Simulation summary

the reaction Ru(Me-amd)2(CO)2* → Ru(Me-amd)2(CO)* + CO* on Ru(0001) precovered with 4.4 C2H5 per nm², 1.59 nm² cell, Me-amd: N,N'-dimethylacetamidinate; rev-vdW-DF2 (remark: this method missed its lab check on clean surfaces' barriers; the barrier may be too high, as the path starts above the reactants' lowest state; the layer rearranges into a higher form than its reference, and a lower one may exist; the search may have missed a lower arrangement of the layer; the clean surface was searched harder than the layer; it binds differently on the clean surface); energy of the transition state less that on the clean surface, both relative to the gas 3.17 eV